Relaxed structures from a DFT study of the aqueous cleavage of the Si-C bond of SiF3-CH(SiH3)2 (a cluster model of SiC or SiCO) by water; 3 further explicit waters

They can include metastable forms and fragments. Learned potentials proposed many of the starting structures.

The products' complex (1 C, 3 F, 15 H, 4 O and 3 Si atoms, singlet), relaxed in B3LYP-D4 in a continuum of water:
26
pbc="F F F"
F -0.614 -2.855 0.453
Si -0.088 -1.947 1.759
F 0.307 -0.933 3.049
F -0.671 -3.064 2.799
C 0.6 0.595 -1.446
Si 1.901 1.284 -0.291
Si 0.972 0.7 -3.277
O 1.476 -2.041 1.226
O -2.641 -0.827 -0.845
O -1.4 1.63 2.195
O -1.186 -0.716 1.242
H -0.349 1.125 -1.254
H 3.158 0.497 -0.38
H 2.22 2.693 -0.649
H 1.437 1.269 1.12
H 2.236 -0.012 -3.602
H 1.121 2.116 -3.704
H -0.122 0.088 -4.078
H 2.119 -1.571 1.777
H 0.433 -0.465 -1.189
H -2.2 -0.362 -1.576
H -3.479 -0.352 -0.714
H -1.682 1.648 3.125
H -0.53 2.064 2.188
H -1.767 -0.782 0.394
H -1.25 0.216 1.677
